Calculated properties

V_O defect in amorphous InGaZnO4 with a low density of 5.53 g/cm³, O-site coordination 2 In + 1 Ga + 1 Zn, mean of 3 sites
functional: HSE06 hybrid DFT
remark: a learned potential made the glass; not checked against measurements
lowest single-hop barrier (charge +2, the vacancy moves): 0.84 eV